DFT results

When CH3CHCHC* → CH2CHCHC* + H* on the Si-terminated CoSi2(111) surface is calculated with harmonic transition-state theory on rev-vdW-DF2 (remark: this method missed its lab check on barriers), the log10 of the forward rate constant in s⁻¹ (200 °C) is 2.1, the log10 of the forward rate constant in s⁻¹ (300 °C) is 4.1, the log10 of the forward rate constant in s⁻¹ (400 °C) is 5.5 and the log10 of the backward rate constant in s⁻¹ (300 °C, per site at unit coverages) is 6.1.

When CCCC(a) → CCC(a) + C(a), NbSi2(10-12), Si termination is calculated with RPBE//rev-vdW-DF2 (remark: the surface itself rearranges), the activation barrier from the adsorbed reactant is 1.55 eV.

We ran ωB97X-D3(BJ) on the gas-phase ligand exchange SiHCl3 + Al(N(CH3)2)3 → SiCl3N(CH3)2 + AlH(N(CH3)2)2 and found that its Si-H distance (reacting bond in the first reactant) is 1.47 Å, its Si-H Mayer bond order (reacting bond in the first reactant) is 0.94, its Hirshfeld charge on the Si in the first reactant is 0.35 e, its Al-N distance (reacting bond in the second reactant) is 1.78 Å, its Al-N Mayer bond order (reacting bond in the second reactant) is 1.11 and its Hirshfeld charge on the Al in the second reactant is 0.58 e.

We ran DFT-r2SCAN on an O atom (bonded to 4 In; to 3 In without the defect; 3.56 Å from the defect) at interstitial H (charge -1; as a hydroxyl; nearest metals In at 2.7 Å, In at 2.9 Å, In at 2.9 Å, In at 3.0 Å and In at 3.2 Å) in amorphous form of In2O3 (remark: not checked against measurements; a learned potential made the glass; the structure isn't a minimum in HSE06; it may ionize in a larger cell; metals trap two of the electrons, and in HSE06 such forms are almost never as stable as charge +1; includes a lasting rearrangement of the glass; without the cell's charged background, about 0.2 eV higher per unit of positive charge; with the core hole its sign may differ) and found that its initial-state O 1s binding-energy shift (relative to its element's mean in the defect-free film) is -0.77 eV and its initial-state O 1s binding-energy shift (relative to the same atom without the defect) is -0.54 eV.

When IrH(PF3)4* → IrH(PF3)3* + PF3* on Ir(111) is calculated with RPBE//rev-vdW-DF2 (remark: no saddle, as the path falls straight to the products; further bonds break past the saddle; the reactant is unbound in this method, so this means little), the energy of the proposed path's top above the adsorbed reactant is 1.04 eV.

When the B interstitial in 4H-SiC in P6_3mc (4H polytype, charge +1, atom: C with 1 B at 1.74 Å and 4 Si at 1.93 to 1.97 Å, 1.7 Å from the defect) is calculated with HSE06 ΔSCF on r2SCAN geometries (remark: such values missed their lab check), the core-level C 1s binding-energy shift (relative to the same site in the perfect crystal) is 1.41 eV and the core-level C 1s binding-energy shift (relative to the mean over C's sites in the perfect crystal) is 1.38 eV.

When the gas-phase ion-pair formation e⁻ + GeMe2Et → GeMe2⁻ + C2H5⁺ + e⁻ is calculated with ωB97M-V//ωB97X-D3(BJ) (remark: not checked against measurements), the thermochemical threshold energy at 0 K is 9.36 eV.

When a C atom (bonded to 2 H and 2 C; one of 2 alike) of intact adsorbed trimethyl(pyrrolidino)silane on dehydrated a-SiO2 (strained, exposed Si sites, 1.4 free OH nm⁻²) (coverage 0.69 × 10¹⁴ cm⁻²) is calculated with PBEsol ΔSCF on r2SCAN+rVV10 geometries (remark: its lab check passed, but had no case like this; one small patch, and a learned potential made the glass; the surface is metastable, as it has a lower form), the core-level C 1s binding energy (from the vacuum level of the adsorbate-free surface, calibrated to one measured line) is 290.74 eV.

We ran r2SCAN ΔSCF on a Ga atom (neighbours O at 1.81, 1.87 and 1.89 Å; H at 1.53 Å; nearest metal Ga at 3.04 Å; 1.53 Å from the defect) at interstitial H (charge -1; as H on metal; nearest metals Ga at 1.5 Å, In at 2.3 Å, Zn at 2.5 Å, Zn at 2.5 Å and Zn at 3.1 Å) in amorphous InGaZnO_x (In/Ga/Zn molar ratio 1/1/4) (remark: not checked against measurements; a learned potential made the glass; usually not the lowest form at this charge; includes a lasting rearrangement of the glass; without the cell's charged background, about 0.2 eV higher per unit of positive charge) and found that its core-level Ga 2p binding-energy shift (relative to its element's mean in the defect-free film) is -0.39 eV.

We ran RPBE + transition-state theory with r2SCAN vibrations on ZrAl in Cmcm (0.2 at.% Al-rich) (remark: the same calculation in r2SCAN missed its lab check on diffusion in compounds; a lower path may exist) and found that its Arrhenius activation energy at 300 °C of the net-transport (not tracer) diffusivity of Al (along c) is 3.18 eV, its log10 of the net-transport (not tracer) diffusivity of Al in cm²/s at 100 °C (along c) is -44.4, its log10 of the net-transport (not tracer) diffusivity of Al in cm²/s at 300 °C (along c) is -29.5 and its log10 of the net-transport (not tracer) diffusivity of Al in cm²/s at 400 °C (along c) is -25.4.

When a Ti atom (bonded to 3 O and 5 C) of gaseous (cyclopentadienyl)trimethoxotitanium (TiCp(OMe)3) (isolated molecule) is calculated with HSE06 ΔSCF on r2SCAN+rVV10 geometries (remark: its calibration, in a metal, may not carry over; less sure for a transition metal in a compound), the core-level Ti 2p3/2 binding energy (from the vacuum level, calibrated to one measured line) is 462.17 eV.

When a near-interface N dangling bond back-bonded to two Si for Si3N4 on polar GaN faces (2.7 Å into the amorphous Si3N4 from interface 1, the Ga face, (0001), of GaN against Si3N4, total charge 0, reaction: N-H + H′2 → N-H′ + HH′) is calculated with DFT-r2SCAN (remark: one path at one site in one model; the bonds that change differ from those named; not checked against measurements), the reaction energy (final less initial state) is -1.08 eV.